HISS run on tetragonal Ir4Fe3Si in I4/mmm finished: density of states within about 0.4 eV of the Fermi energy = 0.249 states/eV per atom, maximum local spin moment = 3.759 μB
HSE06 run on rhombohedral AlNiLa2O6 in R-3, spins ferromagnetic finished: density of states within about 0.4 eV of the Fermi energy = 0.174 states/eV per atom, spin polarization near EF = 100 %, maximum local spin moment = 1.199 μB
r²SCAN run on G-phase Al12Mn, +0.75% biaxial strain in the (001) plane finished: density of states within about 0.4 eV of the Fermi energy = 0.273 states/eV per atom, E(ε) − E(0) = 1.192 meV/atom, direction-averaged in-plane stress σip (positive for tension) = 1.551 GPa
PBEsol run on orthorhombic HgCuAgGeTe4 in Ama2 finished: density of states within about 0.4 eV of the Fermi energy = 0.401 states/eV per atom
r²SCAN run on Nb2MnAu9 in P4/mmm finished: density of states within about 0.4 eV of the Fermi energy = 0.674 states/eV per atom, spin polarization near EF = -4.69 %, maximum local spin moment = 4.564 μB
r²SCAN run on orthorhombic Al4Pt2NiRh in Imm2 finished: density of states within about 0.4 eV of the Fermi energy = 0.401 states/eV per atom
r²SCAN run on hexagonal MnSr3N3 in P63/m, spins alternating (0001) planes finished: density of states within about 0.4 eV of the Fermi energy = 0.419 states/eV per atom, maximum local spin moment = 1.403 μB, energy difference ΔE with respect to the ferromagnetically initialised state = -0.76 meV per Mn atom
rev-vdW-DF2 run on TaSn3S2Se6 in P3m1, at 4.5 GPa finished: density of states within about 0.4 eV of the Fermi energy = 0.230 states/eV per atom